Simulation summary

1. B2PSb (P-4m2), at 2 GPa: rSCAN calculated smallest direct gap 0.797 eV
2. ScCu2 (I4/mmm): PET-OMAD-S (machine-learned potential) bulk modulus 108 GPa
3. rock-salt CdS (Fm-3m): PBE calculated smallest direct gap 1.618 eV [observed: CdS (hexagonal, P63mc): band gap = 2.42 eV]
4. MgCu2-type LaAl2: LAK density of states within about 0.2 eV of the Fermi level 0.567 states/eV per atom
5. TaWTiRu (F-43m): r2SCAN formation energy -0.12 eV/atom
6. InAl2P3 (P3m1): GFN1-xTB (tight binding) volume 23.1 Å³/atom
7. wurtzite BP, biaxially strained by +0.8% in the (11-20) plane: PBE0@PBE calculated band gap 2.29 eV [observed: unstrained BP (zinc blende, F-43m): band gap = 2.0 eV]
8. fluorite-type CoSi2 (Fm-3m), [001] axis strained by +1.5%, remaining dimensions unchanged: PET-MAD-S 1.6 (machine-learned potential) (remark: without LO-TO splitting) highest zone-center phonon 302 cm-1
9. cubic CdF2, biaxially strained by +0.8% in the (001) plane: LDA calculated band gap 2.90 eV [observed: unstrained CdF2 (Fm-3m): band gap = 8.0 eV (approximate)]
10. rock salt TiC (Fm-3m): PBE density of states within about 0.2 eV of the Fermi level 0.151 states/eV per atom, mean Fermi velocity 5.641 10⁵ m/s, shear modulus (Hill average) 178.4 GPa, Young's modulus (Hill average) 433.3 GPa, elastic constant C11 516.4 GPa, elastic constant C12 121.3 GPa [observed: shear modulus = 187 GPa (single-crystal shear modulus on the glide plane), Young's modulus = 450 GPa (refractory fibre), C11 = 512 GPa (single crystal), C12 = 110 GPa (single crystal)]
11. LuPd2Sn (Fm-3m): PBEsol bulk modulus 133 GPa
12. NbWMo2 (Fm-3m): LAK volume 16.8 Å³/atom
13. Al3Sb2As (I-4m2): PBEsol+D3(BJ) calculated smallest direct gap 0.942 eV
14. AlBNP (R3m): LDA calculated smallest direct gap 1.666 eV
15. zinc-blende ZnSe (F-43m): PBEsol hole mass (harmonic mean over directions) 0.220 m_e [observed: hole mass = 0.6 m_e (zincblende)]
16. ZrWN (P3m1): PET-OMat-S (machine-learned potential) shear modulus (Hill average) 89.37 GPa, Young's modulus (Hill average) 236.5 GPa, elastic constant C11 365.6 GPa, elastic constant C12 121.2 GPa, elastic constant C13 161.1 GPa, elastic constant C33 393.6 GPa